First-principles data

| Compound | Symmetry | Case | Method | Remark | Surface energy [J m⁻²] |
|---|---|---|---|---|---|
| TiMoSi4(001) surface | C2/m | d_slab = 14.1 Å | PET-MAD-S 1.6 (machine-learned potential) | - | 1.51 |
| Cu3Zn | Pm-3m | (111) surface, 8.4 Å film | AM05 | doubtful: it includes the strain energy of another functional's geometry | 1.82 |
| CuTiGe(11-20) surface | P63mc | d_slab = 6.1 Å | DFT-PBEsol | - | 1.85 |
| TaNi6Cu5(001) surface | P2/m | d_slab = 18.4 Å | DFT-PBEsol | - | 1.93 |